Calculations on tetragonal SnGe3 (I-42d) with GFN1-xTB (tight binding) (remark: doubtful: the cell and its end members may not have kept one structure) yield an energy of mixing from Sn and Ge in the I41/amd structure of -182.4 meV/atom.